DFT results

r2SCAN shifted to the HSE06 gap run on O10 Re2 Y3 (C2/m, No. 12) finished: refractive index at 589 nm at 36° to the c axis = 1.98, n(589 nm) at 17° from the b axis = 2.22, refractive index at 589 nm at 56° to the c axis = 3.95
r2SCAN+rVV10 run on Ag2 Ge1 Rb2 S4 (C2/c, No. 15) finished: hull distance = 0.0 meV per atom, atomization energy per atom = 3.51 eV per atom, crystal density = 4.22 g/cc; vs measured: Ag2 Ge1 Rb2 S4 (monoclinic): density = 4.159 g/cm³ (X-ray density)
r2SCAN+rVV10 run on Br6 Na2 Tl1 Y1 (R3, No. 146) finished: energy separation ΔE to the next valence band = 0.59 eV
r2SCAN+SOC run on Ga1 Ni1 V2 (P4/mmm, No. 123) finished: orbital moment per V atom (M ∥ c) = -0.012 Bohr magnetons, V orbital moment for magnetization along the a axis = -0.011 Bohr magnetons
DFT-r2SCAN run on Au1 Ba1 Ge2 (Cmcm, No. 63) finished: avg. Im ε_inter for λ from 800 to 2500 nm = 13
DFT-r2SCAN run on Li1 Ru1 Sn4 (I4/mcm, No. 140) finished: calculated band gap with SOC = 0.00 eV
DFT-r2SCAN run on tetragonal Mo2B finished: elastic tensor component C11 = 505 GPa, elastic tensor component C12 = 193 GPa, elastic tensor component C13 = 216 GPa, elastic tensor component C33 = 488 GPa, elastic tensor component C44 = 162 GPa, elastic tensor component C66 = 174 GPa
DFT-r2SCAN run on Ag1 Au4 Ga1 (Imma, No. 74) finished: avg. Im ε_inter for λ from 800 to 2500 nm = 43